HISS predicts that an N DB with two Si back bonds and one Ga back bond near the Si3N4/Al0.25Ga0.75N interfaces on the polar faces (1.1 Å into the amorphous Si3N4 from interface 1, the metal face, (0001), of Al0.25Ga0.75N against Si3N4, total charge +1, reaction: N-H + H on an anion → bare N + H2) (remark: one path at one site in one model; the H2 is bound to the site; not checked against measurements) has an energy of the initial configuration referenced to the lone neutral dangling bond, a free H2 molecule and a hole at the Al0.25Ga0.75N VBM of -4.22 eV.